{"compound": "V solute at the Σ5(310)[001] STGB in fcc Cu", "system": "Cu substitutional site, 1.6 Å off the boundary plane, 1 solute/0.81 nm²", "method": "r2SCAN", "remark": "this method missed its lab check", "ΔE_seg (bulk Cu substitutional reference, negative = exothermic segregation) [eV]": -0.13}